Q: What does r2SCAN+rVV10 give for hexagonal AlB2(0001)/cubic Mg2Sn(111)?
A: The shortest interatomic distance across the interface is 2.36 Å and the interfacial dipole shift is 2.21 eV.

Task: estimate the r2SCAN with HSE06 band edges result for c-BN(110) contacted by Zr2Pd (remark: this method failed its lab check).
Answer: φ_Bn 3.05 eV and φ_Bp 2.73 eV

Task: estimate the r2SCAN with hybrid band edges result for amorphous Ta0.6La0.4O2.1 on GaN (remark: a learned potential made the glass).
Answer: hole barrier from GaN into Ta0.6La0.4O2.1 1.013 eV

Q: What does r2SCAN+rVV10 give for orthorhombic AlGaN2(010) [wurtzite (10-10)]/rhombohedral IrF3(10-11)?
A: The separation work is 1.34 J/m2, the shortest interatomic distance across the interface is 1.93 Å and the interfacial dipole shift is -1.63 eV.